Computed values

Compound & Symmetry & System & Functional & Remark & Result \\
\hline
alpha-quartz SiO$_2$ & P3$_2$21 & pair made of C substituting for Si and Hf substituting for Si, lowest-energy configuration for each charge state & DD-r2SCAN & not checked against measurements & relaxation volume (charge 0) -3.6 Å³; slope of the formation energy with tensile biaxial strain in the (001) plane (charge 0) 9 meV/%; slope of the formation energy with tensile strain under uniaxial stress along [100] (charge 0, minimum over orientations) -50 meV/%; slope of the formation energy with tensile strain under uniaxial stress along [100] (charge 0, maximum over orientations) 85 meV/% \\
cubic RuSi & Pm$\bar{3}$m & Ru vacancy hopping, diffusion of the material's own atoms & DFT-r2SCAN & - & relaxation volume (in the lowest state) -5.9 Å³; relaxation volume (at the transition state) 2.8 Å³ \\
zincblende GaAs & F$\bar{4}$3m & interstitial Pt, lowest-energy configuration for each charge state & DD-r2SCAN & - & relaxation volume (charge +1, Fermi level at the valence band top) 20.8 Å³; relaxation volume (charge +1, Fermi level at the conduction band bottom) 38.9 Å³; slope of the formation energy with tensile biaxial strain in the (001) plane (charge +1, Fermi level at the valence band top, minimum over orientations) -137 meV/%; slope of the formation energy with tensile biaxial strain in the (001) plane (charge +1, Fermi level at the valence band top, maximum over orientations) -97 meV/%; slope of the formation energy with tensile strain under uniaxial stress along [110] (charge +1, Fermi level at the valence band top, minimum over orientations) -81 meV/%; slope of the formation energy with tensile strain under uniaxial stress along [110] (charge +1, Fermi level at the valence band top, maximum over orientations) -35 meV/% \\
ZrSi2 & Cmcm & interstitial H next to a vacancy of Zr & DFT-r2SCAN & - & relaxation volume (216-site supercell) -3.8 Å³; distance from the defect atom to the nearest Si atom 1.61 Å; distance from the H defect atom to the center of the vacant site 1.82 Å; Bader charge of the H defect atom -0.62 e \\
tetragonal Al$_3$Nb & I4/mmm & phosphorus trapped by the aluminum vacancy, lowest in energy of the symmetry-distinct Al sites, P coordination: 8 Al + 4 Nb & DFT-r2SCAN & rough, from a coarse k-mesh & relaxation volume -4.4 Å³ \\
tetragonal HfSiO$_4$ & I4$_1$/amd & pair made of Al substituting for Si and P substituting for Si, lowest-energy configuration for each charge state & DD-r2SCAN & not checked against measurements & relaxation volume (charge +1, Fermi level at the valence band top) 3.5 Å³; relaxation volume (charge +1, Fermi level at the conduction band bottom) 7.4 Å³ \\
hexagonal TaB$_2$ & P6/mmm & chlorine trapped by the tantalum vacancy, Cl coordinated by 10 B and 2 Ta & DFT-r2SCAN & the real crystal is probably full of vacancies, unlike this ideal one; rough, from a coarse k-mesh & relaxation volume 6.0 Å³ \\
orthorhombic TiSi$_2$ & Cmcm & interstitial S, most stable position, S coordination: 3 Si + 2 Ti & DFT-r2SCAN & rough, from a coarse k-mesh & relaxation volume 25.1 Å³ \\
trigonal Al$_3$Ni$_2$ & P$\bar{3}$m1 & interstitial I diffusion, I substitutional on an Al site by kick-out in the ground state, highest saddle of [001] migration, I coordinated by 6 Ni + 7 Al, host Al atoms off their lattice sites & DFT-r2SCAN & rough, from a coarse k-mesh & relaxation volume 21.9 Å³ \\
β-Si$_3$N$_4$ & P6$_3$/m & pair made of B substituting for Si and Mg substituting for Si, lowest-energy configuration for each charge state & DFT-HSE06 & not checked against measurements & relaxation volume (charge -2, Fermi level at the valence band top) 3.1 Å³; relaxation volume (charge -2, Fermi level at the conduction band bottom) -1.4 Å³ \\
zincblende InP & - & Sb substituting for In, lowest-energy configuration for each charge state & DD-r2SCAN & - & relaxation volume (charge +1, Fermi level at the valence band top) 8.5 Å³; relaxation volume (charge +1, Fermi level at the conduction band bottom) 22.6 Å³; slope of the formation energy with tensile biaxial strain in the (001) plane (charge +1, Fermi level at the valence band top) -35 meV/%; slope of the formation energy with tensile strain under uniaxial stress along [110] (charge +1, Fermi level at the valence band top) -17 meV/% \\
4H-SiC & P63mc & Ga on Si's site next to Mg on Si's site, in its lowest form at each charge & DFT-HSE06 & the spin is unsure; not checked against measurements & relaxation volume (charge -1, Fermi level at the valence band top) 12.0 Å³; relaxation volume (charge -1, Fermi level at the conduction band bottom) 11.6 Å³; slope of the formation energy with tensile biaxial strain in the (001) plane (charge -1, Fermi level at the valence band top) -284 meV/%; slope of the formation energy with tensile strain under uniaxial stress along [100] (charge -1, Fermi level at the valence band top, minimum over orientations) -123 meV/%; slope of the formation energy with tensile strain under uniaxial stress along [100] (charge -1, Fermi level at the valence band top, maximum over orientations) -103 meV/% \\
alpha-Al$_2$O$_3$ & R$\bar{3}$c & pair made of La substituting for Al and La substituting for Al, lowest-energy configuration for each charge state & DD-r2SCAN & not checked against measurements & relaxation volume (charge -1, Fermi level at the valence band top) 38.5 Å³; relaxation volume (charge -1, Fermi level at the conduction band bottom) 30.5 Å³ \\
wurtzite GaN & P6$_3$mc & pair made of B substituting for Ga and In substituting for Ga, lowest-energy configuration for each charge state & DFT-r2SCAN & not checked against measurements & relaxation volume (charge 0) -5.9 Å³; slope of the formation energy with tensile biaxial strain in the (001) plane (charge 0) 104 meV/%; slope of the formation energy with tensile strain under uniaxial stress along [100] (charge 0, minimum over orientations) 25 meV/%; slope of the formation energy with tensile strain under uniaxial stress along [100] (charge 0, maximum over orientations) 42 meV/% \\
cubic AlAs & - & pair made of Si substituting for Al and an As-site vacancy, lowest-energy configuration for each charge state & DD-r2SCAN & the pair may not be bound; not checked against measurements & relaxation volume (charge +2, Fermi level at the valence band top) -0.6 Å³; relaxation volume (charge +2, Fermi level at the conduction band bottom) -6.4 Å³; slope of the formation energy with tensile biaxial strain in the (001) plane (charge +2, Fermi level at the valence band top) 3 meV/%; slope of the formation energy with tensile strain under uniaxial stress along [110] (charge +2, Fermi level at the valence band top, minimum over orientations) 0 meV/%; slope of the formation energy with tensile strain under uniaxial stress along [110] (charge +2, Fermi level at the valence band top, maximum over orientations) 3 meV/% \\
bixbyite In2O3 & Ia-3 & C on O's site next to W on In's site, in its lowest form at each charge & DFT-r2SCAN & not checked against measurements & relaxation volume (charge +1, Fermi level at the valence band top) -1.0 Å³; relaxation volume (charge +1, Fermi level at the conduction band bottom) 4.4 Å³; slope of the formation energy with tensile biaxial strain in the (001) plane (charge +1, Fermi level at the valence band top) 10 meV/%; slope of the formation energy with tensile strain under uniaxial stress along [110] (charge +1, Fermi level at the valence band top, minimum over orientations) -15 meV/%; slope of the formation energy with tensile strain under uniaxial stress along [110] (charge +1, Fermi level at the valence band top, maximum over orientations) 21 meV/% \\